Simulation summary

- CoPd$_{3}$Ge$_{2}$Si$_{2}$ (P4mm): PET-OMat-S (machine-learned potential) polycrystalline shear modulus in the Voigt-Reuss-Hill approximation 52.31 GPa, Young's modulus (Voigt–Reuss–Hill average) 140.2 GPa, elastic constant C$_{11}$ 256.4 GPa, elastic constant C$_{12}$ 57.75 GPa, elastic constant C$_{13}$ 110.2 GPa, elastic constant C$_{33}$ 251.3 GPa
- W$_{2}$MoS$_{3}$Se$_{3}$, 2D form, +2.4% uniaxial strain in its plane, at right angles to a shortest lattice vector: GFN1-xTB (tight binding) calculated energy band gap 1.7 eV
- ZnCdSeTe (Pmm2), +2% uniaxial strain along [010]: GGA-PBEsol atomic volume 28 Å^3/atom
- TaRuN$_{2}$ (P$\bar{6}$): MACE-MPA-0 (machine-learned potential) (remark: without LO-TO splitting) highest optical phonon frequency at Γ 468 cm-1
- niobium nitride (I4$_{1}$md), -2% biaxial strain in the (100) plane: PET-OMat-S (machine-learned potential) ΔE vs. the undeformed cell 19.84 meV per atom, average in-plane normal stress (+ tensile, − compressive) -14.78 GPa
- Mn$_{4}$Ir$_{3}$RhSi$_{4}$ (Pm), -2.4% uniaxial strain along [010]: GGA-PBEsol net spin moment 1.2 μ_B/atom
- PbGeSi2O8 (Pm): PET-OMAD-S+D3(BJ) (machine-learned potential) frequency of the lowest Γ-point optical mode (negative values denote imaginary frequencies) 120.8 cm-1
- ordered MoS$_{0.25}$Se$_{1.75}$ (P3m1): MACE-MPA-0+D3(BJ) (machine-learned potential) atomic volume 20 Å^3/atom